DFT results

*CH3CH2C(O)CHCHCHCH + *O → *CH3CH2C(O)CHCHCHC + *OH on Ru(0001) by harmonic transition-state theory on RPBE//rev-vdW-DF2 => log10 of the forward rate constant in s⁻¹ (200 °C, per site at unit coverages) -2.4, log10 of the forward rate constant in s⁻¹ (300 °C, per site at unit coverages) 0.4, log10 of the forward rate constant in s⁻¹ (400 °C, per site at unit coverages) 2.3, log10 of the backward rate constant in s⁻¹ (300 °C, per site at unit coverages) 3.1
C2H4* → CH2CH* + H* on Mo(110) by harmonic transition-state theory on r²SCAN+rVV10//rev-vdW-DF2 (remark: the same calculation in rev-vdW-DF2 missed its lab check on barriers) => log10 of the forward rate constant in s⁻¹ (200 °C) 9.5, log10 of the forward rate constant in s⁻¹ (300 °C) 10.2, log10 of the forward rate constant in s⁻¹ (400 °C) 10.7, log10 of the backward rate constant in s⁻¹ (300 °C, per site at unit coverages) 4.4, log10 of the reaction probability per collision from the gas (300 °C) 0.0